| Crystal | Space group | System | Functional | Remark | Result |
|---|---|---|---|---|---|
| Ge2Si7C | R3m | V_{Si}^{0} (site 5 of 7), calculated in a cell of 30 atoms | r2SCAN meta-GGA | - | near-Fermi-level density of states (DOS, window half-width ≈ 0.4 eV) 0.245 states/eV per atom |
| Co2Pd3Ni3 | Cm | Al substituting for Pd (next to 4 Co, 5 Ni and 3 Pd), 1 in 9 | HSE06 hybrid DFT | - | near-Fermi-level density of states (DOS, window half-width ≈ 0.4 eV) 0.274 states/eV per atom; spin polarization near EF -26.60 %; net spin magnetic moment per cell 22.25 μ_B; maximum spin magnetic moment on a single atom 2.241 μ_B |
| Au2Cu2Sn3Bi | P3m1 | neutral Sn-on-Au antisite (next to 3 Bi, 2 Cu and 3 Sn), 32-atom cell | HSE06 hybrid DFT | - | near-Fermi-level density of states (DOS, window half-width ≈ 0.4 eV) 0.358 states/eV per atom |
| Ni7Cu2 | P-31m | V_{Cu}^{0}, calculated in a cell of 27 atoms | DFT (PBEsol) | - | near-Fermi-level density of states (DOS, window half-width ≈ 0.4 eV) 1.505 states/eV per atom; spin polarization near EF -54.15 %; net spin magnetic moment per cell 11.23 μ_B; maximum spin magnetic moment on a single atom 0.630 μ_B |
| Y4Se3O2 | C2/m | S_{Se} (6-fold site), 1 out of 9 | DFT-LDA | - | near-Fermi-level density of states (DOS, window half-width ≈ 0.4 eV) 0.324 states/eV per atom |
| Co2AgCu2Al5 | Cm | - | vdW-DF-cx | doubtful: the average over energy may be far from the value at the Fermi level itself, and can even change the other way | near-Fermi-level density of states (DOS, window half-width ≈ 0.4 eV) 0.403 states/eV per atom |
| Zr4Co7Ge6 | Im-3m | Ir_{Co} (6-fold site), 1 out of 14 | HSE06 hybrid DFT | - | near-Fermi-level density of states (DOS, window half-width ≈ 0.4 eV) 0.380 states/eV per atom |
| NiIn2Te4 | I-4 | V_{In}^{0} (site 2 of 2), calculated in a cell of 35 atoms | HSE06 hybrid DFT | - | near-Fermi-level density of states (DOS, window half-width ≈ 0.4 eV) 0.405 states/eV per atom |
| Ir4CuAl5 | P4/mmm | Au_{Cu}, 1 out of 4 | DFT (PBEsol) | - | near-Fermi-level density of states (DOS, window half-width ≈ 0.4 eV) 0.244 states/eV per atom |
| LaIrGe | P2_13 | - | r²SCAN+D3(BJ)-ATM | - | near-Fermi-level density of states (DOS, window half-width ≈ 0.4 eV) 0.355 states/eV per atom |
| 1T-silicon ditelluride | P-3m1 | Mn_{Si}, 1 out of 9 | rMS-RPBEl | doubtful | near-Fermi-level density of states (DOS, window half-width ≈ 0.4 eV) 0.339 states/eV per atom; net spin magnetic moment per cell 2.667 μ_B |
| B2 NiMn | Pm-3m | - | DFT-LDA | - | near-Fermi-level density of states (DOS, window half-width ≈ 0.4 eV) 0.914 states/eV per atom; spin polarization near EF -34.07 %; maximum spin magnetic moment on a single atom 3.372 μ_B |